DFT results

CHF3 on clean TiN(100), molecularly adsorbed at 0.86 per nm²; r²SCAN+rVV10 (remark: the program warned about an electronic state); min. d(F–Ti), adsorbate F to surface Ti: 2.63 Å; maximum adsorption-induced C–F bond length change: 0.014 Å; maximum adsorption-induced C–H bond length change: -0.002 Å